| Compound | Space group | System | Functional | Electron affinity [eV] |
|---|---|---|---|---|
| Al4GaAs3Sb2 | I-4m2, no. 119 | (100)-oriented surface, 8.3 Å thick film | PBEsol | 4.23 |
| Mg2SSe | Pmmn, no. 59 | (100)-oriented surface, 3.8 Å thick film | LDA | 3.93 |